DFT results

Within r2SCAN+rVV10 on r2SCAN geometries, an additional ruthenium atom in the amorphous TiO2 matrix (most stable site in each amorphous cell, cell-averaged) (remark: not checked against measurements; a learned potential made the glass) is found to have a (4+/3+) thermodynamic transition level above the valence band edge of 1.54 eV and a (3+/2+) thermodynamic transition level above the valence band edge of 1.95 eV.

a vacancy of In in free-standing monolayer InSe was studied in rev-vdW-DF2 (remark: not checked against measurements), where its uncharged defect formation energy with solid indium as the reservoir equals 2.44 eV, its E_f (q = 0, In-rich) equals 2.44 eV and its E_f (q = 0, Se-rich) equals 1.55 eV.

Within optB88-vdW//rev-vdW-DF2, SiF3N(CH3)2* → N(CH3)2* + SiF3* on Si-terminated tetragonal WSi2(112) (remark: not checked against measurements) is found to have a reaction energy at infinite separation of the adsorbed species of -0.69 eV.

the reaction Rh(CH3C(O)CC(CH3)O)(acac)* → Rh(acac)* + CH3C(O)CC(CH3)O* on Al/Rh-terminated RhAl(110) (acac: acetylacetonate) was studied in rev-vdW-DF2 (remark: the barrier may be too low, as DFT didn't follow the whole path), where its dTS(Rh-C), breaking bond equals 2.87 Å, its absolute value of the transition-state imaginary frequency, frozen slab equals 48 cm^-1, its Bader charge on the adsorbate in the transition state (net) equals -2.14 e and its ZPE correction to the forward barrier equals -0.03 eV.